Computed values

## titanium monosilicide (TiSi) [Pnma, No. 62], Mg replacing Si (MgSi), rich limits set by the pure elements or spontaneous vacancies, ignoring other compounds
RPBE on r2SCAN geometries results
remark: not checked against measurements
solution energy (Ti-rich, Mg from bulk Mg): 1.06 eV
solution energy (Si-rich, Mg from bulk Mg): 2.54 eV

## amorphous Sc2O3, one H2 molecule, at one cell's lowest site, centred 2.01 Å from the nearest atom of the undisturbed glass, closest contact H to O 1.98 Å
PBE0-D3(BJ) on r2SCAN+rVV10 geometries results
remark: not checked against measurements; a learned potential made the glass; for the intact gas, which may also react with the glass
solution energy (from the free gas, negative if bound): 0.32 eV

## excess Ru atom in non-crystalline Ge2As3Se5, charge +1, Fermi level at mid-gap, mean over cells' lowest sites
DFT (r2SCAN) results
remark: not checked against measurements; a learned potential made the glass; the guest binds to a flaw of the glass in some cells; the glass settled further in some cells
solution energy (against bulk Ru): 0.38 eV
solution energy (against a free Ru atom): -5.89 eV

## Ru2Al3 [I4/mmm, No. 139], Ga replacing Ru (GaRu)
DFT (r2SCAN) results
remark: not checked against measurements
solution energy (against bulk Ga and bulk Ru): 1.81 eV

## Ti5Si3 [P63/mcm], Os on Ti's site, the lowest of the inequivalent sites
optB86b-vdW on r2SCAN geometries results
remark: not checked against measurements
solution energy (against bulk Os and bulk Ti): 0.27 eV

## zirconium carbide (ZrC) [Fm-3m, No. 225], Rh replacing Zr (RhZr), rich limits set by the pure elements or spontaneous vacancies, ignoring other compounds
DFT (r2SCAN) results
remark: not checked against measurements
solution energy (Zr-rich, Rh from bulk Rh): 3.63 eV
solution energy (C-rich, Rh from bulk Rh): 2.49 eV

## NbSi2 [P6222], W on Si's site, rich limits set by the pure elements or spontaneous vacancies, ignoring other compounds
PBEsol on r2SCAN geometries results
remark: not checked against measurements
solution energy (Nb-rich, W from bulk W): 1.85 eV
solution energy (Si-rich, W from bulk W): 2.84 eV

## molybdenum monocarbide (MoC) [P-6m2, No. 187], Bi replacing Mo (BiMo), rich limits set by the pure elements or spontaneous vacancies, ignoring other compounds
PBEsol on r2SCAN geometries results
remark: not checked against measurements
solution energy (Mo-rich, Bi from bulk Bi): 7.55 eV
solution energy (C-rich, Bi from bulk Bi): 7.10 eV

## platinum dialuminide (PtAl2) [Fm-3m, No. 225], Ti replacing Al (TiAl)
PBEsol on r2SCAN geometries results
remark: not checked against measurements
solution energy (against bulk Ti and bulk Al): 0.51 eV

## excess Ti atom in non-crystalline Si2N2O, charge +3, Fermi level at mid-gap, mean over cells' lowest sites
r2SCAN+rVV10 on r2SCAN geometries results
remark: not checked against measurements; a learned potential made the glass; the guest binds to a flaw of the glass in some cells
solution energy (against bulk Ti): 2.52 eV
solution energy (against a free Ti atom): -2.36 eV

## zirconium diboride (ZrB2) [P6/mmm, No. 191], interstitial Cl (Cl_i), most stable site, Cl next to 2 B, Cl taken from Cl2 gas
PBEsol on rescaled r2SCAN geometries results
remark: not checked against measurements
solution energy (without zero-point energy): 10.75 eV
solution energy (with zero-point energy from r2SCAN): 10.82 eV

## tantalum nitride (TaN) [P-6m2, No. 187], Cr replacing Ta (CrTa), rich limits set by the pure elements or spontaneous vacancies, ignoring other compounds
DFT (r2SCAN) results
remark: not checked against measurements
solution energy (Ta-rich, Cr from bulk Cr): 2.08 eV
solution energy (N-rich, Cr from bulk Cr): -0.57 eV

## V2N [P-31m], B trapped at a vacancy of V, B next to 1 N, including the vacancy's formation, B taken from α-rhombohedral B, removed V referred to the pure element
PBEsol on rescaled r2SCAN geometries results
remark: not checked against measurements
solution energy (without zero-point energy): 3.17 eV

## Mo3Al [Pm-3n], Ru on Mo's site
DFT (r2SCAN) results
remark: not checked against measurements
solution energy (against bulk Ru and bulk Mo): 0.14 eV

## Ni2Si [Pnma], Ti on Ni's site, the lowest of the inequivalent sites
optB86b-vdW on r2SCAN geometries results
remark: not checked against measurements
solution energy (against bulk Ti and bulk Ni): 0.20 eV

## VN [P-6m2], Be on N's site, rich limits set by the pure elements or spontaneous vacancies, ignoring other compounds
PBEsol on r2SCAN geometries results
remark: not checked against measurements; a structure wasn't relaxed in its final electronic state
solution energy (V-rich, Be from bulk Be): 3.93 eV
solution energy (N-rich, Be from bulk Be): 6.69 eV

## excess Ni atom in non-crystalline ZrO2, charge +1, Fermi level at mid-gap, mean over cells' lowest sites
DD-PBE0 on r2SCAN geometries results
remark: not checked against measurements; a learned potential made the glass
solution energy (against a free Ni atom): -3.76 eV

## excess Ni atom in non-crystalline Nb2O5, charge +1, Fermi level at mid-gap, mean over cells' lowest sites
DD-PBE0 on r2SCAN geometries results
remark: not checked against measurements; a learned potential made the glass; charge or spin leaves the guest in some cells; the glass settled further in some cells
solution energy (against a free Ni atom): -4.31 eV

## titanium nitride (TiN) [Fm-3m, No. 225], La replacing Ti (LaTi)
optB86b-vdW on r2SCAN geometries results
remark: not checked against measurements
solution energy (against bulk La and bulk Ti): 4.80 eV

## titanium carbide (TiC) [Fm-3m, No. 225], Rh replacing Ti (RhTi)
optB86b-vdW on r2SCAN geometries results
remark: not checked against measurements
solution energy (against bulk Rh and bulk Ti): 3.74 eV

## excess Ni atom in non-crystalline La2Hf2O7, charge +2, Fermi level at mid-gap, mean over cells' lowest sites
DFT (r2SCAN) results
remark: not checked against measurements; a learned potential made the glass
solution energy (against bulk Ni): 1.16 eV
solution energy (against a free Ni atom): -3.43 eV

## rhodium silicide (RhSi) [Pnma, No. 62], La replacing Si (LaSi)
RPBE on r2SCAN geometries results
remark: not checked against measurements; may not be converged with the cell's size
solution energy (against bulk La and bulk Si): 2.81 eV

## tungsten disilicide (WSi2) [I4/mmm, No. 139], interstitial Nb (Nb_i)
PBEsol on r2SCAN geometries results
remark: not checked against measurements; may not be converged with the cell's size; it pushes an atom of W off its site
solution energy (against bulk Nb): 7.72 eV

## amorphous TiSi2O6, one Xe atom, at one cell's lowest site, centred 2.59 Å from the nearest atom of the undisturbed glass, closest contact Xe to O 2.99 Å
r2SCAN on r2SCAN+rVV10 geometries results
remark: not checked against measurements; a learned potential made the glass; bonds of the glass change; counted from a lower form of the glass
solution energy (from the free gas, negative if bound): 0.91 eV

## TiAl3 [I4/mmm], interstitial S, most stable site, S next to 2 Ti and 4 Al, S taken from H2S with release of H2
RPBE on rescaled r2SCAN geometries results
remark: not checked against measurements
solution energy (without zero-point energy): 2.29 eV
solution energy (with zero-point energy from r2SCAN): 2.23 eV

## interstitial Rh atom in a-SiO2 with an OH:Si ratio of 1:6, charge +2, Fermi level at mid-gap, mean over cells' lowest sites
DFT (r2SCAN) results
remark: not checked against measurements; the glass is a bond-switching model
solution energy (against bulk Rh): 5.33 eV
solution energy (against a free Rh atom): -0.08 eV

## vanadium disilicide (VSi2) [P6_222, No. 180], C at a vacancy trap on the Si sublattice, C next to 5 Si and 5 V, including the vacancy's formation, C taken from diamond, removed Si referred to the pure element
DFT (r2SCAN) results
remark: not checked against measurements
solution energy (without zero-point energy): 3.22 eV

## cobalt disilicide (CoSi2) [Fm-3m, No. 225], F at a vacancy trap on the Co sublattice, F next to 2 Si, including the vacancy's formation, F taken from F2 gas, removed Co referred to the pure element
DFT (r2SCAN) results
remark: not checked against measurements
solution energy (without zero-point energy): 0.12 eV
solution energy (with zero-point energy): 0.14 eV

## TaC [Fm-3m], K on Ta's site, rich limits set by the pure elements or spontaneous vacancies, ignoring other compounds
RPBE on r2SCAN geometries results
remark: not checked against measurements
solution energy (Ta-rich, K from bulk K): 5.96 eV
solution energy (C-rich, K from bulk K): 5.55 eV

## tantalum hemicarbide (Ta2C) [P-3m1, No. 164], O at a vacancy trap on the C sublattice, O next to 6 Ta, including the vacancy's formation, O taken from H2O with release of H2, removed C referred to the pure element
r2SCAN+rVV10 on rescaled r2SCAN geometries results
remark: not checked against measurements
solution energy (without zero-point energy): 1.22 eV
solution energy (with zero-point energy from r2SCAN): 0.99 eV

## OsAl [Pm-3m], Ir on Os's site
PBEsol on r2SCAN geometries results
remark: not checked against measurements
solution energy (against bulk Ir and bulk Os): -1.26 eV

## Nb_i in a-SiN:H ([H] = 20 at.%), charge +3, Fermi level at mid-gap, mean over cells' lowest sites
PBEsol on r2SCAN geometries results
remark: not checked against measurements; the glass is a bond-switching model; the guest binds to a flaw of the glass in some cells; this method may prefer other sites
solution energy (against bulk Nb): 4.05 eV
solution energy (against a free Nb atom): -3.65 eV